Computed values

## Al (aluminum) [#225], randomly distributed Ar_Al substitutional defects, 2.9 per 100 lattice sites
GGA-PBEsol results
remark: many defects may have changed form on relaxing
root mean square deviation (RMSD) of atomic positions from the lattice sites: 0.14 Å
greatest principal strain in any simulation cell with respect to the perfect crystal of equal volume, uncertain by ≤2 points: 1.2 %

## Cu (copper) [#225], randomly distributed Re_Cu substitutional defects, 2.9 per 100 lattice sites
GGA-PBEsol results
root mean square deviation (RMSD) of atomic positions from the lattice sites: 0.03 Å
greatest principal strain in any simulation cell with respect to the perfect crystal of equal volume, uncertain by ≤2 points: 0.8 %

## Mo (molybdenum) [#229], random distribution of V on the Mo sublattice, 6.0 per 100 lattice sites
GGA-PBEsol results
root mean square deviation (RMSD) of atomic positions from the lattice sites: 0.02 Å
greatest principal strain in any simulation cell with respect to the perfect crystal of equal volume, uncertain by ≤2 points: 0.1 %

## CuAl2 (copper dialuminide) [#140], randomly distributed In_Al substitutional defects, 24.8 per 100 lattice sites, or 37% of the Al sites
GGA-PBEsol results
root mean square deviation (RMSD) of atomic positions from the lattice sites: 0.13 Å
greatest principal strain in any simulation cell with respect to the perfect crystal of equal volume, uncertain by ≤2 points: 1.1 %

## Al3Sc [Pm-3m], randomly placed Ga atoms on Al sites, 5.8 per 100 lattice sites, or 8% of the Al sites
GGA-PBEsol results
root mean square deviation (RMSD) of atomic positions from the lattice sites: 0.01 Å
greatest principal strain in any simulation cell with respect to the perfect crystal of equal volume, uncertain by ≤2 points: 0.1 %